| Compound | Symmetry | measured | Method | Remark | low-frequency dielectric constant |
|---|---|---|---|---|---|
| Na3AgO | Pm-3m | - | DFT-PBEsol | doubtful | 16 |
| NbCu3Se2S2 | Cmm2 | - | r²SCAN+D3(BJ)-ATM | - | 7 |
| Na2SeO4 | Fddd | - | DFT-PBE | - | 6 |
| thortveitite-type In2Si2O7 | - | - | DFT-PBEsol | - | 9 |
| HfTiO4 | Pnc2 | HfTiO4 (phase not stated): static permittivity 34.6 (ceramic, furnace-cooled (low) form) | DFT-PBE | - | 34 |
| B2AsN | Cm | - | DFT-r2SCAN | - | 10 |
| Ti2PbBaO6 | R3m | - | DFT-PBE | - | 105 |
| ZnAl2Se4 | I-4 | - | DFT-r2SCAN | - | 8 |
| LiH2N | Fddd | - | DFT-r2SCAN | - | 6 |
| ordered GaP0.4As0.6 | Imm2 | - | DFT-PBEsol | doubtful | 15 |
| AlGa3B2P6 | Cm | - | DFT-PBE | - | 12 |
| Bi4O4BrCl3 | I4mm | - | PBE+D3(BJ) | - | 42 |
| MgCd2ZnTe4 | Cm | - | DFT-PBE | doubtful | 11 |
| GeC2N4 | Pn-3m | - | DFT-PBE | - | 5 |
| Y2O3 | R-3c | Y2O3 (Ia-3): static permittivity 15 (gate dielectric) | DFT-PBEsol | - | 16 |
| K4AgAuSb2 | C2/m | - | DFT-PBE | doubtful | 14 |
| ilmenite-type TaLiO3 | R-3 | TaLiO3 (R3c): static permittivity 44 (single crystal, 298 K, at 1 kHz, unclamped, thinned pyroelectric sensor chips, approximate mean, capacitance bridge) | DFT-PBE | - | 23 |
| ZnSiO3 | Ibam | - | DFT-PBEsol | - | 6 |
| NbAg3S4 | P-43m | - | DFT-PBEsol | - | 6 |
| AlGaSc2N4 | Cm | - | DFT-PBE | - | 64 |
| Ga6PAs5 | P3m1 | - | DFT-PBEsol | doubtful | 16 |
| HfGeO4 | F222 | - | DFT-PBE | - | 13 |
| RbO3Cl | R3m | - | DFT-PBE | - | 6 |
| PbZrBa2O6 | I4/m | - | DFT-PBEsol | - | 31 |